* WSeS (#187): r2SCAN+rVV10 conduction-band effective mass 0.44 mₑ
* Ga2MgSr2 (#12): r2SCAN bulk modulus K 32 GPa
* Li2Zr2CoIrSn2 (P-4m2): r2SCAN V/N 16.1 Å³/atom
* V3SbO9 (#9): r2SCAN + spin-orbit coupling valence-band spin splitting 3 meV, spin-splitting energy ΔE (CB) 0.00 meV
* Zn4Ni15Fe (#123): r2SCAN Vzz(Fe) 0.03 ×10²¹ V/m²
* NaMn2MoF8 (Cmmm): r2SCAN+U energy above the ground-state hull 4 meV per atom, calculated density 3.88 g cm⁻³
* PuK3Si2O7 (#63): r2SCAN+U heat of formation -2.91 eV per atom
* Zn3As2O6 (#14): r2SCAN bulk modulus K 33 GPa
* FeNa3S3 (#14): r2SCAN 11 component of the elastic stiffness tensor in Voigt notation 47.1 GPa, 12 component of the elastic stiffness tensor in Voigt notation 16.1 GPa, 13 component of the elastic stiffness tensor in Voigt notation 21.7 GPa, 22 component of the elastic stiffness tensor in Voigt notation 50.0 GPa, 23 component of the elastic stiffness tensor in Voigt notation 21.2 GPa, 33 component of the elastic stiffness tensor in Voigt notation 50.9 GPa
* CsPb3Cl7 (C2/m): r2SCAN+rVV10 Vzz(Cs) -9.48 ×10²¹ V/m², electric field gradient asymmetry η at the cesium nucleus 0.26, magnitude of the Cs quadrupole coupling constant 0.786 MHz, max. NQR freq. (Cs) 0.167 MHz
* Fe2TlNaBr8 (#12): r2SCAN+U+rVV10 magnitude of the spin contribution to the iron magnetic moment in the presence of SOC 3.88 Bohr magnetons
* TaRh2Si (#63): r2SCAN density of states at the Fermi level 0.35 per eV per atom
* HgCuK2F6 (#87): r2SCAN+U magnitude of the Cu quadrupole coupling constant 116 MHz, max. NQR freq. (Cu) 57.8 MHz
* C16H15Cl2NO2S (#2): r2SCAN+rVV10 avg. Bader vol. (C) 10.6 Å³, avg. Bader vol. (H) 6.3 Å³, avg. Bader vol. (O) 17.8 Å³, avg. Bader vol. (N) 10.8 Å³, avg. Bader vol. (S) 5.9 Å³, avg. Bader vol. (Cl) 29.5 Å³
* Sc2Ni5B4 (C2): r2SCAN imaginary part of the interband dielectric function at 3 eV 11, imaginary part of the interband dielectric function at 5 eV 8.4
* monoclinic NbNdO4: GW (G₀W₀@r2SCAN) (remark: 4f levels left out) theoretical bandgap energy 5.84 eV
* double perovskite MoNiSr2O6 (#87): r2SCAN+U 11 component of the elastic stiffness tensor in Voigt notation 240 GPa, 12 component of the elastic stiffness tensor in Voigt notation 85.0 GPa, 13 component of the elastic stiffness tensor in Voigt notation 123 GPa, 33 component of the elastic stiffness tensor in Voigt notation 236 GPa, 44 component of the elastic stiffness tensor in Voigt notation 51.4 GPa, 66 component of the elastic stiffness tensor in Voigt notation 78.3 GPa
* Ti3P-type Nb3Si: r2SCAN G 77.3 GPa, Young's modulus (Y) 204 GPa, Poisson ratio 0.32, calculated density 7.49 g cm⁻³, bulk modulus (K) 190 GPa, universal anisotropy index A^U 0.36; vs measured: density = 7.52 g/cm³ (Ti3P type, from lattice parameters)
* WTiB3 (#63): r2SCAN intraband plasma frequency 4.91 eV, rms Fermi velocity ⟨v_F²⟩^(1/2) 5.83 ×10⁵ m/s, ρλ 12.5 ×10⁻¹⁶ Ω m², lowest Drude plasma frequency 4.66 eV, plasma frequency along the direction where it is highest 5.06 eV, ρλ product along the best axis 11.7 ×10⁻¹⁶ Ω m²
* Ta7BiO19 (#188): r2SCAN conduction-band effective mass 3.90 mₑ
* Ca3YMn3O15B4 (#6): r2SCAN+U conduction-band density-of-states effective mass 3.2 mₑ, effective conduction band density of states (300 K) 1.4e+20 cm^-3, energy of the next same-spin conduction band above the lowest conduction band 0.08 eV, absolute energy difference between the majority- and minority-spin conduction band edges 1.33 eV, effective mass of holes 4.8 mₑ, hole DOS effective mass 3.7 mₑ
* C10H10Cd2N4O10 (#14): r2SCAN+rVV10 hole DOS effective mass 17 mₑ, effective valence band density of states (300 K) 1.7e+21 cm^-3, energy offset between the first and second valence bands 0.00 eV
* CoFrF4 (#2): r2SCAN+U energy above the ground-state hull 23 meV per atom, calculated density 5.33 g cm⁻³, spin-orbit-corrected formation energy per atom -2.483 eV per atom
* CuSr2SbS5 (#36), 121Sb Mössbauer spectrum: r2SCAN Sb Mössbauer isomer shift with respect to InSb -1.05 mm/s, eQV_zz(Sb) 3.88 mm/s, Vzz(Sb) -8.86 ×10²¹ V/m², electric field gradient asymmetry η at the antimony nucleus 0.24
* La2AsTe (#166): r2SCAN+rVV10 avg. Bader vol. (La) 23.9 Å³, avg. Bader vol. (As) 35.8 Å³, avg. Bader vol. (Te) 42.5 Å³
* ordered CdSnAs0.5P1.5 (#5): r2SCAN + spin-orbit coupling ΔSO 0.14 eV, valence-band spin splitting 2 meV, α (VB spin splitting) 0.39 eV Å, spin-splitting energy ΔE (CB) 1 meV, linear spin-splitting coefficient of the conduction band 0.25 eV Å
* Os3Mo (#194): r2SCAN imaginary part of the interband dielectric function at 3 eV 43, imaginary part of the interband dielectric function at 5 eV 18
* AcPSe (#107): r2SCAN+rVV10 shifted to the HSE06 gap ordinary index no at 589 nm (E ⊥ c) 3.10, n (E ∥ c, λ = 589 nm) 3.24
* C20H36N6NiS2 (#2): r2SCAN+rVV10 magnitude of the S quadrupole coupling constant 35.1 MHz, max. NQR freq. (S) 17.5 MHz
* Pd2NbTi (#123): r2SCAN avg. Bader vol. (Ti) 10.5 Å³, avg. Bader vol. (Nb) 15.2 Å³, avg. Bader vol. (Pd) 18.5 Å³
* VGeSb (#129): r2SCAN number of electrons in occupied 3d states per V atom 4.1, barycentre of the filled part of the V 3d band referenced to the Fermi energy -1.79 eV, number of electrons in occupied 4s states per Ge atom 1.3, barycentre of the filled part of the Ge 4s band referenced to the Fermi energy -9.26 eV, number of electrons in occupied 4p states per Ge atom 2.8, barycentre of the filled part of the Ge 4p band referenced to the Fermi energy -4.38 eV
* Zn3Ni6Mn (#11): r2SCAN Vzz(Mn) -0.30 ×10²¹ V/m², electric field gradient asymmetry η at the manganese nucleus 0.96, magnitude of the Mn quadrupole coupling constant 2.38 MHz, max. NQR freq. (Mn) 0.633 MHz